## Ru2CoNiSi8 (space group C2/m), -1% biaxial strain in the (001) plane
DFT (PBE) results
maximum first-shell bond length around silicon: 2.983 Å
out-of-plane strain normal to (001): 1.288 %